Task: estimate the DFT (PBEsol) result for rhombohedral TiSiC2 in R3m, rhombohedral (under biaxial strain of +2% in the (0001) plane).
Answer: strain normal to the (0001) plane -1.103 %

Task: estimate the PET-OMat-S (machine-learned potential) result for hexagonal ordered Na0.5Li0.5Se in P6_3/mmc, hexagonal.
Answer: formation energy -0.83 eV per atom

Task: estimate the CHGNet 0.3.0 (machine-learned potential) result for hexagonal LiMg7 intermetallic in P-6m2, hexagonal (under biaxial strain of +0.5% in the (0001) plane).
Answer: volume 22.6 Å³ per atom

Q: What does r2SCAN meta-GGA give for GeSi3C4 in Cm?
A: The formation energy is 0.68 eV per atom.

Q: What does SevenNet-0 (machine-learned potential) give for HfCrTiN3 in Imm2 (remark: without LO-TO splitting)?
A: The highest zone-center phonon is 506 cm⁻¹.

Q: What does MS2 give for orthorhombic In2Al2N3P in Pmm2, orthorhombic?
A: The formation energy is -0.49 eV per atom.

Task: estimate the DFT (PBE) result for monoclinic Si2CO6 in C2, monoclinic (uniaxial [010] strain of -2.4%).
Answer: hole mass (harmonic mean over directions) 2.949 m_e

Q: What does DFT-LDA give for orthorhombic MoReS3Se in Pmm2, orthorhombic?
A: The density of states within about 0.4 eV of the Fermi level is 0.435 states/eV per atom.

Q: What does DFT (PBE) give for hexagonal barium lead vanadium selenide (BaPbV2Se6) in P-6m2, hexagonal?
A: The magnetic moment is 0.17 μB per atom.

Q: What does revTPSS give for tetragonal lithium silver selenide (LiAgSe) in P4/nmm, tetragonal (under biaxial strain of -2% in the (001) plane)?
A: The energy relative to the unstrained cell is 5.397 meV/atom and the mean in-plane stress, positive in tension is -1.835 GPa.

Task: estimate the WC result for trigonal ordered CuIn0.5Al0.5O2 in P-3m1, trigonal (at the lattice parameters of Cu2InGaO4).
Answer: elastic constant C33 367.3 GPa, elastic constant C44 21.31 GPa, Poisson's ratio (Hill average) 0.348, longitudinal speed of sound in a polycrystal 5.671 km/s, transverse speed of sound in a polycrystal 2.736 km/s and elastic Debye temperature 394.7 K

Task: estimate the DFT-LDA result for orthorhombic ordered InP0.25As0.5Sb0.25 in Pmm2, orthorhombic (under biaxial strain of -1.2% in the (001) plane).
Answer: theoretical band gap 0.00 eV

Task: estimate the DFT (PBEsol) result for a sheet of PtPdS4 (+1.5% biaxial strain in its plane).
Answer: ionization energy 6.25 eV

Task: estimate the PET-OMat-S (machine-learned potential) result for tetragonal Fe4PtNi3 intermetallic in P4/mmm, tetragonal.
Answer: shear modulus (Hill average) 87.27 GPa, Young's modulus (Hill average) 223.3 GPa, elastic constant C11 214.3 GPa, elastic constant C12 131.7 GPa, elastic constant C13 139.0 GPa and elastic constant C33 288.4 GPa

Q: What does r2SCAN0 give for trigonal MgAl2SiO6 in P-3m1, trigonal (under biaxial strain of -3% in the (0001) plane)?
A: The theoretical smallest direct gap is 5.370 eV.

Task: estimate the DFT-LDA result for trigonal Cd3SSe2 in P-3m1, trigonal.
Answer: volume 21.1 Å³ per atom